Simulation summary

Q: What does r2SCAN give for Bi₂MgSnO₆ in #146?
A: The average volume per atom is 13.3 Å^3/atom.

Q: What does HSE06 give for V2OF5 in P1?
A: The theoretical minimum vertical gap between the valence and conduction bands is 3.09 eV, the mass per unit volume is 3.30 g/cm³ and the decomposition energy (negative if stable) is 3 meV/atom.

Task: estimate the r2SCAN+U result for BaCoF₆ in #166.
Answer: highest magnetic moment on any atom 0.90 μB, magnetization 0.00 T and magnetic energy difference ΔE = E_other − E_FM (lowest-energy other order) -1 meV per magnetic atom

Task: estimate the LDA+U, by the generalised Bloch theorem result for orthorhombic TmMnO₃.
Answer: spin-spiral energy gain over the lowest collinear state from the generalized Bloch theorem 0.0 meV per magnetic atom